{"compound": "bismuth sulphide (Bi₂S₃)", "system": "2D sheet", "method": "DFT-HSE06", "CBM depth below vacuum [eV]": 5.20}
{"compound": "GeSb₂S₂Te₂", "system": "2D sheet", "method": "DFT (LDA)", "remark": "doubtful", "CBM depth below vacuum [eV]": 5.70}
{"compound": "InGaSe2", "system": "sheet, on the lattice of InGaS2", "method": "DFT-PBEsol", "remark": "doubtful", "CBM depth below vacuum [eV]": 3.59}
{"compound": "ReNbS2Te2", "system": "sheet", "method": "DFT-PBEsol", "remark": "doubtful", "CBM depth below vacuum [eV]": 3.62}
{"compound": "zirconium(IV) selenide (ZrSe₂)", "system": "2D sheet", "method": "DFT (LDA)", "CBM depth below vacuum [eV]": 5.37}
{"compound": "moly disulfide (MoS₂)", "system": "2D sheet, ε_biax = -1.2% in plane", "method": "HSE06@PBE", "CBM depth below vacuum [eV]": 3.60}
{"compound": "Mo2S3Se", "system": "sheet", "method": "SCAN", "remark": "doubtful", "CBM depth below vacuum [eV]": 4.50}
{"compound": "aurous chloride (AuCl)", "system": "2D sheet, ε_biax = -1% in plane", "method": "PBE+D3", "CBM depth below vacuum [eV]": 3.59}